Formula; Space group; System; Functional; Ionization potential [eV]
SnSi₅; P3m1; (112̄0)-oriented surface, 8.0 Å film with H-terminated surfaces; DFT-LDA; 4.8